Computed values

tetragonal calcium titanium trioxide (I4/mcm) / HSE06 hybrid DFT / lattice constant a: 5.362 Å / lattice constant c: 7.754 Å / density: 4.050 g/cm³ / mean distance to the nearest neighbour: 2.039 Å / shortest distance from Ca to its first shell of neighbours: 2.435 Å / longest distance from Ca to its first shell of neighbours: 2.681 Å; vs lab value: a = 5.498, c = 7.783 Å (tetragonal I4/mcm, high-temperature phase, above 1498 K transition); CaTiO3 (monoclinic): density = 4.02 g/cm³
Y₂MnCuSi₄ (Amm2) / DFT (PBEsol) / density of states within about 0.2 eV of the Fermi level: 0.629 states/eV per atom / spin polarisation near the Fermi level: -29.37 % / largest spin moment on one atom: 1.443 μB
Hf2GaAl3 (R-3m) / PET-MAD-S 1.6 (machine-learned potential) / formation energy: -0.49 eV per atom
Na₂UO₄ (sodium monouranate) (Pbam) / HSE06 hybrid DFT / calculated band gap: 3.86 eV
Hf₂Ni₂GaBi (P-4m2) / r2SCAN meta-GGA / elastic constant C13: 78.44 GPa / elastic constant C33: 251.0 GPa / elastic constant C44: 73.37 GPa / Poisson's ratio (Hill average): 0.257 / longitudinal speed of sound in a polycrystal: 4.580 km/s / transverse speed of sound in a polycrystal: 2.621 km/s
HfNb₂CrC₄ (C2/m) / DFT (PBEsol) / lowest optical phonon at the zone centre (negative if imaginary): 114.5 cm⁻¹
LiSr2CuO4 (P4/mmm), on the lattice of LiSr2AgO4 / GW (G0W0@LDA) / calculated band gap: 1.85 eV
Rb2MnBr4 (I4/mmm) / HSE06 hybrid DFT (remark: not the ground state) / formation energy: -1.70 eV per atom
Ti₆ZnSn (P4/mmm), +0.75% biaxial strain in the (001) plane / r2SCAN meta-GGA / lattice constant a: 5.823 Å / lattice constant c: 4.031 Å / density: 5.727 g/cm³ / mean distance to the nearest neighbour: 2.853 Å / shortest distance from Ti to its first shell of neighbours: 2.827 Å / longest distance from Ti to its first shell of neighbours: 2.995 Å
MgZr₂Pt₉ (P4/mmm) / EAM (force field) / volume: 16.9 Å³ per atom
FeCo₂Al₃ (I4/mmm), I4/mmm order with 56% unlike pairs / EAM (force field) / volume: 13.1 Å³ per atom
Sn₅SSe₃Te (I4mm), at 1 GPa / r2SCAN meta-GGA / change in volume: -2.400 %
CsOsF₆ (caesium hexafluoroosmate(V)) (R-3m) / r2SCAN meta-GGA / volume: 18.4 Å³ per atom
Ag₂CdSnSe₄ (Fmm2) / PET-OMat-S (machine-learned potential) / volume: 28.9 Å³ per atom
CuCN (copper cyanide) (P6mm) / HSE06+D3 / onset of strong absorption (10 per μm): 3.772 eV / reflectance at 589 nm: 8.810 % / refractive index at 589 nm: 1.844 / extinction coefficient at 589 nm: 0.000 / refractive index at 193 nm: 1.501 / extinction coefficient at 193 nm: 0.583; vs lab value: CuCN (orthorhombic, C2221): refractive index = 1.73 (at 589 nm, least principal value)
C4H10N2O4 (Pccn), +2% biaxial strain in the (010) plane / HSE06+D3(BJ) / calculated smallest direct gap: 6.998 eV
nickeline (nickel monoarsenide) (P6₃/mmc), +3% biaxial strain in the (10-10) plane / PET-OMat-S (machine-learned potential) / energy relative to the unstrained cell: 12.65 meV/atom / mean in-plane stress, positive in tension: 4.736 GPa
V₂Rh₃Pt (Cmmm) / MS-B86bl (remark: doubtful: it includes the strain energy of another functional's geometry) / formation energy: -0.49 eV per atom
Ti₂Pt₃S₆Se₄ (P3m1) / rev-vdW-DF2 / density of states within about 0.4 eV of the Fermi level: 0.292 states/eV per atom
Pd₃FePt₄ (P4/mmm), on the lattice of Mn3FePt4 / optB88-vdW / magnetic moment: 0.47 μB per atom
LaAsS₄ (I4₁/a) / r2SCAN meta-GGA / elastic Debye temperature: 273.0 K
Hf₃ZrC₃N (Amm2) / AM05 / calculated band gap: 0.00 eV
ordered InAs₀.₂₅Sb₀.₇₅ (Pmm2) / r2SCAN meta-GGA / lattice constant a: 4.556 Å / lattice constant b: 9.134 Å / lattice constant c: 6.438 Å / density: 5.574 g/cm³ / mean distance to the nearest neighbour: 2.748 Å
Ge₃SSe₅ (P31m), on the lattice of Pt3SSe5 / r2SCAN+D3(BJ) / bulk modulus: 60 GPa